Simulation summary

Compound	System	Functional	Remark	Result
slab of Si(001) with an otherwise unterminated 2×1 surface	band of the bend of SiH bonded to Ge and two Si (the higher in wavenumber of 2 such; one mode per cell) at the reacting site before the step H* + Cl* → HCl(g) (at the two atoms of one dimer (Si-H and Ge-Cl)), in-plane cell area of 2.4 nm²	PBEsol	not checked against measurements; rough, from few k-points	infrared intensity (per cell, summed over both in-plane directions) 720 km/mol
hydroxylated α-cristobalite SiO2(101) (single silanols, 4.9 OH/nm²)	band of the symmetric C-H stretch of CH3 bonded to N (3 modes per cell) at the reacting site after the step O-H* + Hf(NEtMe)4 → O-Hf(NEtMe)3* + HNEtMe, in-plane cell area of 1.6 nm²	r2SCAN+rVV10	not checked against measurements; the product may have lower forms	infrared intensity (per cell, field normal to the surface) 110 km/mol
β-Si3N4(0001) surface terminated with 6.0 NH2 and 6.0 NH per nm²	band of the symmetric C-H stretch of CH3 bonded to Si (2 modes per cell) at the reacting site after the step N-H* + SiMe3Cl → N-SiMe2Cl* + CH4, in-plane cell area of 1.5 nm²	PBEsol	not checked against measurements; the product may have lower forms; rough, from few k-points	infrared intensity (per cell, summed over both in-plane directions) 28 km/mol
OH-covered monoclinic HfO2(-111) (2.3 terminal OH nm⁻², 2.3 bridging OH nm⁻²)	band of the skeletal bend at C bonded to C and two O (mixed with the skeletal bend at C bonded to C and three F; the lower in wavenumber of 2 such; one mode per cell) at the reacting site after the step OH* + CF3COOH → O2CCF3* + H2O, in-plane cell area of 1.3 nm²	PBEsol	not checked against measurements; the product may have lower forms	infrared intensity (per cell, field normal to the surface) 0.8 km/mol
bare (0001)-oriented Ru	band of the Ru-S stretch of S bonded to C and three Ru (the lower in wavenumber of 2 such; one mode per cell) at the reacting site after the step EtSH → SEt* + H* (EtSH dissociates at a bond to H), in-plane cell area of 1.0 nm²	PBEsol	not checked against measurements; the product may have lower forms	infrared intensity (per cell, field normal to the surface) 0.0 km/mol
OH/H-terminated Ge(100)-(2×1) (one of each per dimer, all OH on the same side of the dimer row)	band of the antisymmetric C-H stretch of CH3 bonded to Si (6 modes per cell) at the reacting site after the step O-H* + SiMe3(NMe2) → O-SiMe3* + HNMe2, in-plane cell area of 1.3 nm²	rev-vdW-DF2	not checked against measurements; the product may have lower forms	infrared intensity (per cell, field normal to the surface) 15 km/mol
hydroxylated α-Al2O3(0001) surface with 15.3 bridging OH groups per nm²	band of the O-H stretch of hydrogen-bonded OH bonded to two Al and Hf (2 modes per cell) at the reacting site after the step O-H* + HfI4 → O-HfI3* + HI, in-plane cell area of 1.4 nm²	r2SCAN+rVV10	not checked against measurements; the product may have lower forms	infrared intensity (per cell, field normal to the surface) 12 km/mol